gas-phase dissociative ionization e⁻ + Si(OMe)2(OtBu) → Si(OMe)(OtBu) + OCH3⁺ (rearranged) + 2 e⁻ | r2SCAN-D4//ωB97X-D3(BJ) (remark: not checked against measurements) | thermochemical onset at 0 K 10.37 eV
uncovered W(110) vs. NH2/NH-terminated amorphous Si3N4 (4.3 and 4.3 per nm² respectively), initial uptake of Mo(CO)6 after the inhibitor N,N-dimethylaniline (100 Pa; a layer with a one-molecule gap in each cell wherever it stays), gas-phase precursor at a pressure of 10 Pa | transition-state theory on optB88-vdW//r2SCAN+rVV10 (no better than guessing on published processes) (remark: r2SCAN+rVV10 missed its lab check on sticking probabilities; first steps on ideal surfaces, not a film's selectivity; one patch of a glass that a learned potential made; the slab has a lower form; this approach missed its lab check on selectivity; uptake on W(110) may be too high) | log10[uptake rate on W(110) / uptake rate on Si3N4] at 150 °C 10.4 | log10[uptake rate on W(110) / uptake rate on Si3N4] at 250 °C 9.2 | log10[uptake rate on W(110) / uptake rate on Si3N4] at 350 °C 8.4